Computed values

crystal; system; functional; remark; thermochemical threshold energy at 0 K [eV]
gas-phase ion-pair formation e⁻ + SbH(NEtMe)2 → SbH(NEtMe)⁻ + NEtMe⁺ (rearranged) + e⁻; -; r2SCAN-D4//ωB97X-D3(BJ); not checked against measurements; 6.16
gas-phase dissociative electron attachment e⁻ + BMe2(acac) → BMe2 + acac⁻; acac: acetylacetonato; PBE0-D3(BJ)//ωB97X-D3(BJ); not checked against measurements; 2.80
process e⁻ + SiCl3(hmds)(g) → SiCl3(g) + hmds⁺(g, rearranged) + 2 e⁻; hmds: bis(trimethylsilyl)amido; PBE0-D3(BJ)//ωB97X-D3(BJ); not checked against measurements; 10.26
the gas-phase dissociative ionization e⁻ + Hf(NMe2)3(OAc) → Hf(NMe2)2(OAc)⁺ + NMe2 + 2 e⁻; -; PBE0-D3(BJ)//ωB97X-D3(BJ); not checked against measurements; 8.84
gas-phase dissociative ionization e⁻ + SnEt2Cl2 → SnEtCl2⁺ + C2H5 + 2 e⁻; -; CCSD(T)//ωB97X-D3(BJ); not checked against measurements; 10.45
gas-phase dissociative ionization e⁻ + SiI(NMe2) → SiI + NMe2⁺ (rearranged) + 2 e⁻; -; B2GP-PLYP-D3(BJ)//ωB97X-D3(BJ); not checked against measurements; 9.66
gas-phase dissociative ionization e⁻ + Ga(NMe2)3 → Ga(NMe2)2 + NMe2⁺ (rearranged) + 2 e⁻; -; r2SCAN-D4//ωB97X-D3(BJ); not checked against measurements; 8.83
the gas-phase ion-pair formation e⁻ + Y(iPr-fmd)3 → Y(iPr-fmd)2⁺ + iPr-fmd⁻ + e⁻; iPr-fmd: N,N'-diisopropylformamidinato; PBE0-D3(BJ)//ωB97X-D3(BJ); not checked against measurements; 7.22